When monoclinic CsBSe3 in P21/c is calculated with r2SCAN+rVV10, the formation energy from the elements is -0.71 eV/atom.
When ZnSnP4O12 in P21/c (no spin) is calculated with r²SCAN, the formation energy from the elements is -2.12 eV/atom.
When monoclinic Cu2CdGeTe2S2 in C2 is calculated with HSE06, the formation energy from the elements is -0.39 eV/atom.
We ran GGA-PBEsol on BiSc4Se3 in Pmmm and found that its formation energy from the elements is -1.40 eV/atom.
We ran HSE06 on Lu2SiO5 in C2/c and found that its formation energy from the elements is -3.46 eV/atom.
When orthorhombic Ba2CdS3 in Pnma is calculated with r2SCAN+rVV10, the formation energy from the elements is -1.93 eV/atom.
We ran r²SCAN on orthorhombic TiFeGe2 in Pbam and found that its formation energy from the elements is -0.35 eV/atom.
When cubic Pt3Bi2S2 in I213 is calculated with r2SCANh, the formation energy from the elements is -0.41 eV/atom.
When orthorhombic Th2HTe3 in Pnma is calculated with r²SCAN, the formation energy from the elements is -1.29 eV/atom.
When hexagonal Nb5Pt3 in P63/mcm is calculated with r²SCAN, the formation energy from the elements is -0.44 eV/atom.
When monoclinic Na2Zn3SnP4 in Cm is calculated with r2SCAN+rVV10, the formation energy from the elements is -0.41 eV/atom.
We ran r²SCAN on hexagonal Gd2Re3Os in P63/mmc and found that its formation energy from the elements is -0.17 eV/atom.
We ran r²SCAN on monoclinic Ti2VTe4 in C2/m and found that its formation energy from the elements is -0.81 eV/atom.
When tetragonal ZnIn2O4 in P4122 is calculated with r²SCAN, the formation energy from the elements is -1.73 eV/atom.
We ran r²SCAN on antiperovskite K3OBr and found that its formation energy from the elements is -1.50 eV/atom.
When rhombohedral Fe3ZnC in R-3m is calculated with r²SCAN, the formation energy from the elements is 0.09 eV/atom.